First-principles data

When Ni3B7O13I in R3c (temperature: 300) is calculated with r2SCAN+U (remark: without scattering by spins), the largest principal value of the r2SCAN+U BTE lattice thermal conductivity tensor at 300 K is 7.90 W/mK, the directionally averaged isotopically pure lattice thermal conductivity κ_lat at 300 K from the Boltzmann transport equation with r²SCAN+U is 7.46 W/mK, the κ_ph,a (300 K, r2SCAN+U BTE) is 6.89 W/mK, the lattice contribution to the thermal conductivity along b at 300 K (Peierls–Boltzmann equation, r2SCAN with a Hubbard U correction) is 6.89 W/mK and the c-axis lattice thermal conductivity at 300 K from the Boltzmann transport equation with r2SCAN+U is 7.90 W/mK.

We ran r2SCAN+U on RbCrTiV2O8 in Cm (temperature: 300) (remark: without scattering by spins) and found that its largest principal value of the r2SCAN+U BTE lattice thermal conductivity tensor at 300 K is 14.94 W/mK, its directionally averaged isotopically pure lattice thermal conductivity κ_lat at 300 K from the Boltzmann transport equation with r²SCAN+U is 8.23 W/mK, its κ_ph,a (300 K, r2SCAN+U BTE) is 4.66 W/mK, its lattice contribution to the thermal conductivity along b at 300 K (Peierls–Boltzmann equation, r2SCAN with a Hubbard U correction) is 14.94 W/mK and its c-axis lattice thermal conductivity at 300 K from the Boltzmann transport equation with r2SCAN+U is 4.90 W/mK.

We ran r2SCAN+U on KMoO2 in R-3m (temperature: 300) (remark: without scattering by spins) and found that its largest principal value of the r2SCAN+U BTE lattice thermal conductivity tensor at 300 K is 14.45 W/mK, its directionally averaged isotopically pure lattice thermal conductivity κ_lat at 300 K from the Boltzmann transport equation with r²SCAN+U is 12.01 W/mK, its κ_ph,a (300 K, r2SCAN+U BTE) is 14.45 W/mK, its lattice contribution to the thermal conductivity along b at 300 K (Peierls–Boltzmann equation, r2SCAN with a Hubbard U correction) is 14.45 W/mK and its c-axis lattice thermal conductivity at 300 K from the Boltzmann transport equation with r2SCAN+U is 5.82 W/mK.

When FeSc(BO3)2 in R-3 (temperature: 300, grain: 20) is calculated with r2SCAN+U (remark: without scattering by spins), the largest principal value of the r2SCAN+U BTE lattice thermal conductivity tensor at 300 K is 16.37 W/mK, the directionally averaged isotopically pure lattice thermal conductivity κ_lat at 300 K from the Boltzmann transport equation with r²SCAN+U is 15.71 W/mK, the κ_ph,a (300 K, r2SCAN+U BTE) is 16.37 W/mK, the lattice contribution to the thermal conductivity along b at 300 K (Peierls–Boltzmann equation, r2SCAN with a Hubbard U correction) is 16.37 W/mK and the c-axis lattice thermal conductivity at 300 K from the Boltzmann transport equation with r2SCAN+U is 13.85 W/mK.

We ran r2SCAN+U on Fe2Cr2As2O9 in Pbam (temperature: 300) (remark: without scattering by spins) and found that its largest principal value of the r2SCAN+U BTE lattice thermal conductivity tensor at 300 K is 12.34 W/mK, its directionally averaged isotopically pure lattice thermal conductivity κ_lat at 300 K from the Boltzmann transport equation with r²SCAN+U is 10.13 W/mK, its κ_ph,a (300 K, r2SCAN+U BTE) is 7.08 W/mK, its lattice contribution to the thermal conductivity along b at 300 K (Peierls–Boltzmann equation, r2SCAN with a Hubbard U correction) is 10.72 W/mK and its c-axis lattice thermal conductivity at 300 K from the Boltzmann transport equation with r2SCAN+U is 12.34 W/mK.

We ran r2SCAN+U on Mg4VO5 in R-3m (temperature: 300) (remark: without scattering by spins) and found that its largest principal value of the r2SCAN+U BTE lattice thermal conductivity tensor at 300 K is 30.50 W/mK, its directionally averaged isotopically pure lattice thermal conductivity κ_lat at 300 K from the Boltzmann transport equation with r²SCAN+U is 28.53 W/mK, its κ_ph,a (300 K, r2SCAN+U BTE) is 30.50 W/mK, its lattice contribution to the thermal conductivity along b at 300 K (Peierls–Boltzmann equation, r2SCAN with a Hubbard U correction) is 30.50 W/mK and its c-axis lattice thermal conductivity at 300 K from the Boltzmann transport equation with r2SCAN+U is 17.21 W/mK.

We ran r2SCAN+U on delafossite CuCoO2 in R-3m (temperature: 300) and found that its largest principal value of the r2SCAN+U BTE lattice thermal conductivity tensor at 300 K is 121.24 W/mK, its directionally averaged isotopically pure lattice thermal conductivity κ_lat at 300 K from the Boltzmann transport equation with r²SCAN+U is 121.82 W/mK, its relative weight of four-phonon processes in the scattering of heat-conducting phonons at 300 K (r2SCAN+U Boltzmann transport) is 11.5 %, its phonon mean free path at 50% cumulative lattice thermal conductivity at 300 K (BTE, r2SCAN+U) is 143.3 nm, its κ_ph,a (300 K, r2SCAN+U BTE) is 121.24 W/mK and its lattice contribution to the thermal conductivity along b at 300 K (Peierls–Boltzmann equation, r2SCAN with a Hubbard U correction) is 121.24 W/mK.

We ran r2SCAN+U on NaFePdO4 in P2/m (temperature: 300) (remark: without scattering by spins) and found that its largest principal value of the r2SCAN+U BTE lattice thermal conductivity tensor at 300 K is 19.92 W/mK, its directionally averaged isotopically pure lattice thermal conductivity κ_lat at 300 K from the Boltzmann transport equation with r²SCAN+U is 11.54 W/mK, its κ_ph,a (300 K, r2SCAN+U BTE) is 11.74 W/mK, its lattice contribution to the thermal conductivity along b at 300 K (Peierls–Boltzmann equation, r2SCAN with a Hubbard U correction) is 19.92 W/mK and its c-axis lattice thermal conductivity at 300 K from the Boltzmann transport equation with r2SCAN+U is 3.34 W/mK.

When K2ZnV2O7 in P-421m (temperature: 300) is calculated with r2SCAN+U, the largest principal value of the r2SCAN+U BTE lattice thermal conductivity tensor at 300 K is 1.18 W/mK, the directionally averaged isotopically pure lattice thermal conductivity κ_lat at 300 K from the Boltzmann transport equation with r²SCAN+U is 1.00 W/mK, the relative weight of four-phonon processes in the scattering of heat-conducting phonons at 300 K (r2SCAN+U Boltzmann transport) is 22.2 %, the phonon mean free path at 50% cumulative lattice thermal conductivity at 300 K (BTE, r2SCAN+U) is 9.6 nm, the κ_ph,a (300 K, r2SCAN+U BTE) is 1.18 W/mK and the lattice contribution to the thermal conductivity along b at 300 K (Peierls–Boltzmann equation, r2SCAN with a Hubbard U correction) is 1.18 W/mK.

We ran r2SCAN+U on TiGe2O6 in P42/mnm (temperature: 300) and found that its largest principal value of the r2SCAN+U BTE lattice thermal conductivity tensor at 300 K is 23.02 W/mK, its directionally averaged isotopically pure lattice thermal conductivity κ_lat at 300 K from the Boltzmann transport equation with r²SCAN+U is 20.19 W/mK, its relative weight of four-phonon processes in the scattering of heat-conducting phonons at 300 K (r2SCAN+U Boltzmann transport) is 3.5 %, its phonon mean free path at 50% cumulative lattice thermal conductivity at 300 K (BTE, r2SCAN+U) is 56.0 nm, its κ_ph,a (300 K, r2SCAN+U BTE) is 17.84 W/mK and its lattice contribution to the thermal conductivity along b at 300 K (Peierls–Boltzmann equation, r2SCAN with a Hubbard U correction) is 17.84 W/mK.

We ran r2SCAN+U on Ba4Mn3O10 in Cmce (temperature: 300) (remark: without scattering by spins) and found that its largest principal value of the r2SCAN+U BTE lattice thermal conductivity tensor at 300 K is 4.13 W/mK, its directionally averaged isotopically pure lattice thermal conductivity κ_lat at 300 K from the Boltzmann transport equation with r²SCAN+U is 3.16 W/mK, its κ_ph,a (300 K, r2SCAN+U BTE) is 4.13 W/mK, its lattice contribution to the thermal conductivity along b at 300 K (Peierls–Boltzmann equation, r2SCAN with a Hubbard U correction) is 2.36 W/mK and its c-axis lattice thermal conductivity at 300 K from the Boltzmann transport equation with r2SCAN+U is 2.96 W/mK.

We ran r2SCAN+U on BaCu3O4 in Cmmm (temperature: 300) (remark: without scattering by spins) and found that its largest principal value of the r2SCAN+U BTE lattice thermal conductivity tensor at 300 K is 7.12 W/mK, its directionally averaged isotopically pure lattice thermal conductivity κ_lat at 300 K from the Boltzmann transport equation with r²SCAN+U is 5.68 W/mK, its κ_ph,a (300 K, r2SCAN+U BTE) is 6.82 W/mK, its lattice contribution to the thermal conductivity along b at 300 K (Peierls–Boltzmann equation, r2SCAN with a Hubbard U correction) is 7.12 W/mK and its c-axis lattice thermal conductivity at 300 K from the Boltzmann transport equation with r2SCAN+U is 2.98 W/mK.

We ran r2SCAN+U on CuPtO2 in Pmna (temperature: 300) (remark: without scattering by spins) and found that its largest principal value of the r2SCAN+U BTE lattice thermal conductivity tensor at 300 K is 57.20 W/mK, its directionally averaged isotopically pure lattice thermal conductivity κ_lat at 300 K from the Boltzmann transport equation with r²SCAN+U is 52.42 W/mK, its κ_ph,a (300 K, r2SCAN+U BTE) is 57.20 W/mK, its lattice contribution to the thermal conductivity along b at 300 K (Peierls–Boltzmann equation, r2SCAN with a Hubbard U correction) is 41.65 W/mK and its c-axis lattice thermal conductivity at 300 K from the Boltzmann transport equation with r2SCAN+U is 54.93 W/mK.

When Na2VO2F in C2/m (temperature: 300) is calculated with r2SCAN+U (remark: without scattering by spins), the largest principal value of the r2SCAN+U BTE lattice thermal conductivity tensor at 300 K is 10.27 W/mK, the directionally averaged isotopically pure lattice thermal conductivity κ_lat at 300 K from the Boltzmann transport equation with r²SCAN+U is 8.69 W/mK, the κ_ph,a (300 K, r2SCAN+U BTE) is 10.27 W/mK, the lattice contribution to the thermal conductivity along b at 300 K (Peierls–Boltzmann equation, r2SCAN with a Hubbard U correction) is 10.21 W/mK and the c-axis lattice thermal conductivity at 300 K from the Boltzmann transport equation with r2SCAN+U is 5.58 W/mK.

When BaCu2O4 in Fmmm (temperature: 300) is calculated with r2SCAN+U, the largest principal value of the r2SCAN+U BTE lattice thermal conductivity tensor at 300 K is 31.17 W/mK, the directionally averaged isotopically pure lattice thermal conductivity κ_lat at 300 K from the Boltzmann transport equation with r²SCAN+U is 14.05 W/mK, the relative weight of four-phonon processes in the scattering of heat-conducting phonons at 300 K (r2SCAN+U Boltzmann transport) is 10.3 %, the phonon mean free path at 50% cumulative lattice thermal conductivity at 300 K (BTE, r2SCAN+U) is 18.5 nm, the κ_ph,a (300 K, r2SCAN+U BTE) is 6.14 W/mK and the lattice contribution to the thermal conductivity along b at 300 K (Peierls–Boltzmann equation, r2SCAN with a Hubbard U correction) is 4.23 W/mK.

When CuAuAl2O4 in P-6m2 (temperature: 300) is calculated with r2SCAN+U, the largest principal value of the r2SCAN+U BTE lattice thermal conductivity tensor at 300 K is 39.50 W/mK, the directionally averaged isotopically pure lattice thermal conductivity κ_lat at 300 K from the Boltzmann transport equation with r²SCAN+U is 35.20 W/mK, the relative weight of four-phonon processes in the scattering of heat-conducting phonons at 300 K (r2SCAN+U Boltzmann transport) is 8.4 %, the phonon mean free path at 50% cumulative lattice thermal conductivity at 300 K (BTE, r2SCAN+U) is 41.4 nm, the κ_ph,a (300 K, r2SCAN+U BTE) is 39.50 W/mK and the lattice contribution to the thermal conductivity along b at 300 K (Peierls–Boltzmann equation, r2SCAN with a Hubbard U correction) is 39.50 W/mK.

We ran r2SCAN+U on Ag2Zn2Fe(PO4)3 in Cc (temperature: 300) (remark: without scattering by spins) and found that its largest principal value of the r2SCAN+U BTE lattice thermal conductivity tensor at 300 K is 1.21 W/mK, its directionally averaged isotopically pure lattice thermal conductivity κ_lat at 300 K from the Boltzmann transport equation with r²SCAN+U is 1.10 W/mK, its κ_ph,a (300 K, r2SCAN+U BTE) is 1.19 W/mK, its lattice contribution to the thermal conductivity along b at 300 K (Peierls–Boltzmann equation, r2SCAN with a Hubbard U correction) is 0.90 W/mK and its c-axis lattice thermal conductivity at 300 K from the Boltzmann transport equation with r2SCAN+U is 1.20 W/mK.

When LiCrO2 in Fd-3m (temperature: 300, grain: 20) is calculated with r2SCAN+U (remark: without scattering by spins), the largest principal value of the r2SCAN+U BTE lattice thermal conductivity tensor at 300 K is 13.40 W/mK, the directionally averaged isotopically pure lattice thermal conductivity κ_lat at 300 K from the Boltzmann transport equation with r²SCAN+U is 13.53 W/mK, the κ_ph,a (300 K, r2SCAN+U BTE) is 13.40 W/mK, the lattice contribution to the thermal conductivity along b at 300 K (Peierls–Boltzmann equation, r2SCAN with a Hubbard U correction) is 13.40 W/mK and the c-axis lattice thermal conductivity at 300 K from the Boltzmann transport equation with r2SCAN+U is 13.40 W/mK.

We ran r2SCAN+U on LuCu6Ta7O22 in C2 (temperature: 300) and found that its largest principal value of the r2SCAN+U BTE lattice thermal conductivity tensor at 300 K is 2.25 W/mK, its directionally averaged isotopically pure lattice thermal conductivity κ_lat at 300 K from the Boltzmann transport equation with r²SCAN+U is 1.99 W/mK, its relative weight of four-phonon processes in the scattering of heat-conducting phonons at 300 K (r2SCAN+U Boltzmann transport) is 15.3 %, its phonon mean free path at 50% cumulative lattice thermal conductivity at 300 K (BTE, r2SCAN+U) is 3.7 nm, its κ_ph,a (300 K, r2SCAN+U BTE) is 2.11 W/mK and its lattice contribution to the thermal conductivity along b at 300 K (Peierls–Boltzmann equation, r2SCAN with a Hubbard U correction) is 2.25 W/mK.

When CoMnCr4O8 in F-43m (temperature: 300) is calculated with r2SCAN+U (remark: without scattering by spins), the largest principal value of the r2SCAN+U BTE lattice thermal conductivity tensor at 300 K is 39.50 W/mK, the directionally averaged isotopically pure lattice thermal conductivity κ_lat at 300 K from the Boltzmann transport equation with r²SCAN+U is 39.80 W/mK, the κ_ph,a (300 K, r2SCAN+U BTE) is 39.50 W/mK, the lattice contribution to the thermal conductivity along b at 300 K (Peierls–Boltzmann equation, r2SCAN with a Hubbard U correction) is 39.50 W/mK and the c-axis lattice thermal conductivity at 300 K from the Boltzmann transport equation with r2SCAN+U is 39.50 W/mK.

When CuCdPt2O6 in Cmmm (temperature: 300) is calculated with r2SCAN+U (remark: without scattering by spins), the largest principal value of the r2SCAN+U BTE lattice thermal conductivity tensor at 300 K is 50.76 W/mK, the directionally averaged isotopically pure lattice thermal conductivity κ_lat at 300 K from the Boltzmann transport equation with r²SCAN+U is 34.57 W/mK, the κ_ph,a (300 K, r2SCAN+U BTE) is 28.11 W/mK, the lattice contribution to the thermal conductivity along b at 300 K (Peierls–Boltzmann equation, r2SCAN with a Hubbard U correction) is 21.98 W/mK and the c-axis lattice thermal conductivity at 300 K from the Boltzmann transport equation with r2SCAN+U is 50.76 W/mK.

When KMnFeO4 in P21/m (temperature: 300) is calculated with r2SCAN+U (remark: without scattering by spins), the largest principal value of the r2SCAN+U BTE lattice thermal conductivity tensor at 300 K is 11.86 W/mK, the directionally averaged isotopically pure lattice thermal conductivity κ_lat at 300 K from the Boltzmann transport equation with r²SCAN+U is 8.18 W/mK, the κ_ph,a (300 K, r2SCAN+U BTE) is 9.45 W/mK, the lattice contribution to the thermal conductivity along b at 300 K (Peierls–Boltzmann equation, r2SCAN with a Hubbard U correction) is 11.86 W/mK and the c-axis lattice thermal conductivity at 300 K from the Boltzmann transport equation with r2SCAN+U is 3.49 W/mK.

When NaFePtO4 in P2/m (temperature: 300) is calculated with r2SCAN+U (remark: without scattering by spins), the largest principal value of the r2SCAN+U BTE lattice thermal conductivity tensor at 300 K is 23.12 W/mK, the directionally averaged isotopically pure lattice thermal conductivity κ_lat at 300 K from the Boltzmann transport equation with r²SCAN+U is 12.22 W/mK, the κ_ph,a (300 K, r2SCAN+U BTE) is 11.02 W/mK, the lattice contribution to the thermal conductivity along b at 300 K (Peierls–Boltzmann equation, r2SCAN with a Hubbard U correction) is 23.12 W/mK and the c-axis lattice thermal conductivity at 300 K from the Boltzmann transport equation with r2SCAN+U is 2.97 W/mK.

We ran r2SCAN+U on PbCu2O2 in C2/c (temperature: 300) and found that its largest principal value of the r2SCAN+U BTE lattice thermal conductivity tensor at 300 K is 3.38 W/mK, its directionally averaged isotopically pure lattice thermal conductivity κ_lat at 300 K from the Boltzmann transport equation with r²SCAN+U is 2.86 W/mK, its relative weight of four-phonon processes in the scattering of heat-conducting phonons at 300 K (r2SCAN+U Boltzmann transport) is 20.6 %, its phonon mean free path at 50% cumulative lattice thermal conductivity at 300 K (BTE, r2SCAN+U) is 19.4 nm, its κ_ph,a (300 K, r2SCAN+U BTE) is 2.76 W/mK and its lattice contribution to the thermal conductivity along b at 300 K (Peierls–Boltzmann equation, r2SCAN with a Hubbard U correction) is 2.54 W/mK.